Simulation summary

We ran scalar-relativistic MP2 on an isolated system of one neutral helium atom and one neutral cadmium atom (lowest electronic state found, relative to the separate atoms) (remark: not checked against measurements) and found that its E_int at R = 1.3 Å is 6.947 eV, its E_int at R = 1.4 Å is 4.948 eV, its E_int at R = 1.5 Å is 3.601 eV, its E_int at R = 1.6 Å is 2.669 eV, its E_int at R = 1.8 Å is 1.521 eV and its E_int at R = 2 Å is 0.887 eV.
When an excess Al atom in non-crystalline TiO2 (charge +3, Fermi level at mid-gap, mean over cells' lowest sites) is calculated with PBEsol on r²SCAN geometries (remark: not checked against measurements; a learned potential made the glass), the formation energy in the Al-rich limit (bulk Al reference) is -6.21 eV and the E_sol vs. isolated Al atom is -10.02 eV.
We ran LAK ΔSCF on r²SCAN geometries on an In atom (neighbours O at 2.07, 2.10, 2.10 and 2.44 Å; H at 1.80 Å; nearest metal Ga at 3.05 Å; 1.8 Å from the defect) at interstitial H (charge -1; as H on metal; nearest metals In at 1.8 Å, Ga at 3.0 Å, Ga at 3.0 Å, In at 3.0 Å and Zn at 3.1 Å) in InGaZnO4 (amorphous, low density, 4.75 g/cm³) (remark: not checked against measurements; a learned potential made the glass; usually not the lowest form at this charge; without the cell's charged background, about 0.2 eV higher per unit of positive charge) and found that its In 3d core-level shift (CLS) from the mean In binding energy in the pristine film is -0.52 eV.
When Ti at the symmetric tilt GB in hcp Ru with boundary plane (11-24) and tilt axis [1-100] (substituting for Ru, 3.1 solute atoms per nm²) is calculated with PBEsol + Landauer transport (remark: the same calculation in r2SCAN missed its lab check on pure metals' clean boundaries; may not be converged), the impurity-induced excess boundary resistance (resistance × area) is -0.052 fΩ m², the specific resistance (resistance × area) is 0.689 fΩ m², the mean probability of electron backscattering at the interface is 54.7 % and the ballistic Landauer conductance per unit area is 0.7936 ×10¹⁵ S/m².
When bare RuAl(110) (1.00 nm² cell) is calculated with rev-vdW-DF2//r²SCAN+rVV10 (remark: r2SCAN+rVV10's magnetism here may be an artefact), the electron work function is 4.93 eV.
We ran r²SCAN+rVV10 on 4-methylamino-3-penten-2-one adsorbed on bare Cu(111) (coverage 1.14 per nm², intact) and found that its deformation energy of the surface is 0.07 eV, its adsorbate preparation energy is 0.11 eV, its interaction energy of adsorbate and substrate frozen in their adsorbed geometries is -1.34 eV and its Ec^nl contribution to E_ads is -0.65 eV.
When H2 adsorbed on (2×1) oxygen-covered Mo(110) surface (½ ML in threefold sites) (1.12 nm² cell) is calculated with RPBE//r²SCAN+rVV10 (remark: not checked against measurements), the molecular adsorption energy (negative if bound) is 0.23 eV.
We ran r²SCAN+rVV10//rev-vdW-DF2 on Nb3P (No. 86) (remark: not checked against measurements) and found that its enthalpy of formation at 298 K from solid Nb and black phosphorus (harmonic approximation) is -0.740 eV atom⁻¹.
We ran r²SCAN on P on Si's site next to S on O's site in alpha-quartz SiO2 (P3221) (charge +1) and found that its O Bader charge averaged over 2 atoms located 2.1 Å from the center of the defect is -1.57 e, its q_Bader(O) for one atom 2.2 Å from the defect center is -1.57 e, its q_Bader(Si) for one atom 2.7 Å from the defect center is 3.13 e, its q_Bader(Si) for one atom 3.1 Å from the defect center is 3.23 e, its q_Bader(O) for one atom 3.1 Å from the defect center is -1.61 e and its q_Bader(O) for one atom 3.3 Å from the defect center is -1.61 e.
We ran RPBE on a single Ru adatom on Co(0001) with 0.25 ML Ta substituted into the top layer (remark: the same calculation in r2SCAN+rVV10 missed its lab check on metal adatoms; the added element's arrangement is assumed) and found that its adatom adsorption energy, E_ads = E(slab+atom) − E(slab) − E(atom) is -4.904 eV.
When an O atom (bonded to 3 In and 1 Zn; 3.89 Å from the defect) at interstitial H (charge +1; as a hydroxyl; nearest metals Zn at 2.5 Å, Zn at 2.5 Å, In at 2.6 Å, Zn at 2.7 Å and In at 2.7 Å) in amorphous 1:1:4 indium-gallium-zinc oxide is calculated with LAK on r²SCAN geometries (remark: such values missed their lab check; a learned potential made the glass; includes a lasting rearrangement of the glass), the electric quadrupole coupling constant C_Q of the O-17 nucleus is -2.22 MHz.
We ran r²SCAN-D4//ωB97X-D3(BJ) on gaseous VI3 (name: vanadium triiodide) (remark: the singlet is spin-contaminated, so the true gap is probably about twice this) and found that its Eel(S = 0) − Eel(S = 1) is 0.42 eV.
When the gas-phase dissociation GeH3(NHMe) → GeH3 + NHMe is calculated with B2GP-PLYP-D3(BJ)//ωB97X-D3(BJ) (remark: not checked against measurements), the D_0 is 3.29 eV.
When an N dangling bond (backed by two Si) near the interface of SiO2 on Si3N4 (model 2) (1.2 Å into the amorphous Si3N4 from interface 2) is calculated with HSE (remark: one site in one model), the net spin moment of the cell at charge 0 is 1 Bohr magnetons, the distance from the N atom to its nearest bonded neighbor, Si, in the 0 charge state is 1.722 Å, the IAO-based partial atomic charge on N at total charge 0 is -0.83 e and the Hirshfeld spin moment of the N atom carrying the most spin, charge state 0 is 0.64 Bohr magnetons.
We ran LDA on perovskite (SrTiO3)_4 containing 1 Sr-site La and 1 Ti-site Al (lowest arrangement found, (110) film at +2% biaxial strain, space group P1, pseudocubic axes a ≤ b) (remark: not checked against measurements; for one orientation of the dopants) and found that its length of lattice vector a is 3.835 Å, its cell length b is 3.835 Å, its lattice constant c is 3.902 Å, its cell volume divided by the number of formula units is 57.35 Å3, its mean metal–anion–metal bridging angle between octahedra is 169.5 degrees and its largest absolute difference between a cell angle and 90° is 2.0 degrees.
We ran a collision-limit estimate on r²SCAN-D4//PBE0-D3(BJ) on the gas-phase reaction GaMe2(SiH3) → GaMe2 + SiH3 (remark: not checked against measurements) and found that its log₁₀ of the upper-bound high-pressure-limit rate coefficient in s⁻¹ at 200 °C is -12.3, its log₁₀ of the upper-bound high-pressure-limit rate coefficient in s⁻¹ at 300 °C is -7.1 and its log₁₀ of the upper-bound high-pressure-limit rate coefficient in s⁻¹ at 400 °C is -3.5.